- AlBN2 in #8, biaxial ε∥ = +1.5%, (001) plane: r2SCAN+rVV10 lowest Γ-point phonon frequency excluding acoustic modes (imaginary reported as negative) 252.9 cm^-1, lattice thermal conductivity (κxx + κyy + κzz)/3 at 300 K 195.1 W/m·K, orientation-averaged phonon thermal conductivity at 300 K for isotopically pure material 201.4 W/m·K
- CuAuSn in #107: PBEsol lowest Γ-point phonon frequency excluding acoustic modes (imaginary reported as negative) 87.12 cm^-1, ab-plane electron-phonon resistivity at 300 K 11.98 micro-ohm cm, phonon-limited resistivity along the c axis at 300 K 15.93 micro-ohm cm, electron-phonon interaction constant lambda 0.557, mean free path of electrons at 300 K 8.758 nm
- ordered Ba2Si0.5Ge0.5Te2Se2 in #6: r²SCAN lowest Γ-point phonon frequency excluding acoustic modes (imaginary reported as negative) -40.52 cm^-1, average electronic part of the relative permittivity 6.090, direction-averaged n(0) 2.468
- alpha-MgCl2, strained +5.4% in shear between [1-100] and [11-20]: SevenNet-l3i5+D3(BJ) (machine-learned potential) lowest Γ-point phonon frequency excluding acoustic modes (imaginary reported as negative) 148.8 cm^-1
- KAuSe2 in #127, biaxial ε∥ = -2%, (100) plane: r²SCAN lowest Γ-point phonon frequency excluding acoustic modes (imaginary reported as negative) 22.10 cm^-1, average electronic part of the relative permittivity 7.057, direction-averaged n(0) 2.656
- ordered Ba2LaAl0.5In0.5O in #139: MACE-MPA-0 (machine-learned potential) lowest Γ-point phonon frequency excluding acoustic modes (imaginary reported as negative) -94.14 cm^-1
- HfPtPd2 in #123: PBEsol lowest Γ-point phonon frequency excluding acoustic modes (imaginary reported as negative) 109.3 cm^-1, ab-plane electron-phonon resistivity at 300 K 10.46 micro-ohm cm, phonon-limited resistivity along the c axis at 300 K 10.34 micro-ohm cm, electron-phonon interaction constant lambda 0.051, mean free path of electrons at 300 K 72.15 nm
- MgZn4S3Te2 in Imm2: PBEsol lowest Γ-point phonon frequency excluding acoustic modes (imaginary reported as negative) 38.33 cm^-1
- Ga3PSb2 in #156, strained +4.5% in shear between [0001] and [11-20]: r²SCAN lowest Γ-point phonon frequency excluding acoustic modes (imaginary reported as negative) 43.32 cm^-1
- ScZnRhO4 in #74: PBEsol lowest Γ-point phonon frequency excluding acoustic modes (imaginary reported as negative) 102.8 cm^-1
- BaAuSi2Ge in #107: PBEsol lowest Γ-point phonon frequency excluding acoustic modes (imaginary reported as negative) 89.86 cm^-1, ab-plane electron-phonon resistivity at 300 K 12.45 micro-ohm cm, phonon-limited resistivity along the c axis at 300 K 74.15 micro-ohm cm, electron-phonon interaction constant lambda 0.376, mean free path of electrons at 300 K 11.41 nm
- ordered AlSCl0.5Br0.5 in #8, +2.4% biaxial (010) strain at constant perpendicular cell length: HSE06+D3 lowest Γ-point phonon frequency excluding acoustic modes (imaginary reported as negative) 49.22 cm^-1
- Zr5TiN6 in P-3m1: PBEsol lowest Γ-point phonon frequency excluding acoustic modes (imaginary reported as negative) 98.55 cm^-1, ab-plane electron-phonon resistivity at 300 K 15.52 micro-ohm cm, phonon-limited resistivity along the c axis at 300 K 15.18 micro-ohm cm, electron-phonon interaction constant lambda 0.692, mean free path of electrons at 300 K 5.251 nm
- Ta4MoPd in #123: MACE-MPA-0 (machine-learned potential) lowest Γ-point phonon frequency excluding acoustic modes (imaginary reported as negative) 64.14 cm^-1
- chalcopyrite CdGeP2: PET-OMat-S (machine-learned potential) lowest Γ-point phonon frequency excluding acoustic modes (imaginary reported as negative) 62.31 cm^-1
- ordered AlSb0.5As0.5 in #123, +2.4% [110] uniaxial strain: WC lowest Γ-point phonon frequency excluding acoustic modes (imaginary reported as negative) -91.72 cm^-1
- Co2PbGe2 in #164: LDA lowest Γ-point phonon frequency excluding acoustic modes (imaginary reported as negative) 18.59 cm^-1
- ordered Sr0.5Ca0.5HfO3 in #44: PBEsol lowest Γ-point phonon frequency excluding acoustic modes (imaginary reported as negative) 29.19 cm^-1, average electronic part of the relative permittivity 4.469, direction-averaged n(0) 2.114
- Au2In2BiSb in #115, +3% biaxial (001) strain at constant perpendicular cell length: r²SCAN lowest Γ-point phonon frequency excluding acoustic modes (imaginary reported as negative) 31.51 cm^-1
- Ga2Al2As3Sb in Cmm2, +2% uniaxial strain along [010]: HSE06 lowest Γ-point phonon frequency excluding acoustic modes (imaginary reported as negative) 74.06 cm^-1
- K2ThSnSeS3 in #6: r²SCAN lowest Γ-point phonon frequency excluding acoustic modes (imaginary reported as negative) -25.69 cm^-1, average electronic part of the relative permittivity 5.561, direction-averaged n(0) 2.358
- MgW2Si2 in #127: PET-OMat-S (machine-learned potential) lowest Γ-point phonon frequency excluding acoustic modes (imaginary reported as negative) 110.2 cm^-1
- Hf3Te2 in #139: rVV10 lowest Γ-point phonon frequency excluding acoustic modes (imaginary reported as negative) 57.66 cm^-1
- Ba2CdH6 in #225: optB88-vdW lowest Γ-point phonon frequency excluding acoustic modes (imaginary reported as negative) 97.44 cm^-1
- Mg2ZnHg3Se3Te3 in Cm: r²SCAN lowest Γ-point phonon frequency excluding acoustic modes (imaginary reported as negative) 26.37 cm^-1
- CaMn2O8 in #164: rVV10 lowest Γ-point phonon frequency excluding acoustic modes (imaginary reported as negative) 51.90 cm^-1
- AuGaS2 in #166: LDA lowest Γ-point phonon frequency excluding acoustic modes (imaginary reported as negative) 66.94 cm^-1
- V4NiGaC2 in #187: HSE06 lowest Γ-point phonon frequency excluding acoustic modes (imaginary reported as negative) 89.40 cm^-1
- HfTaTiSi6 in #3: PBEsol lowest Γ-point phonon frequency excluding acoustic modes (imaginary reported as negative) 99.93 cm^-1, electron-phonon interaction constant lambda 0.248, mean free path of electrons at 300 K 14.93 nm
- 3R-MoS2 in R3m, +3% uniaxial strain along [0001]: r2SCAN+D3(BJ) lowest Γ-point phonon frequency excluding acoustic modes (imaginary reported as negative) 287.3 cm^-1, lattice thermal conductivity (κxx + κyy + κzz)/3 at 300 K 68.96 W/m·K, κ_lat ⊥ c at 300 K 102.5 W/m·K, orientation-averaged phonon thermal conductivity at 300 K for isotopically pure material 81.11 W/m·K [measured: unstrained MoS2 (P63/mmc): thermal conductivity = 50 W/(m K) (multilayer, approximate), thermal conductivity = 52 W/(m K) (in the basal plane, 298 K, few-layer, laser-power-dependent Raman)]
- BeCdSeTe in #25, +0.5% [001] uniaxial strain: PBEsol lowest Γ-point phonon frequency excluding acoustic modes (imaginary reported as negative) 64.19 cm^-1
- Ni5Al3 in #65, biaxial ε∥ = -1%, (100) plane: PBEsol lowest Γ-point phonon frequency excluding acoustic modes (imaginary reported as negative) 133.8 cm^-1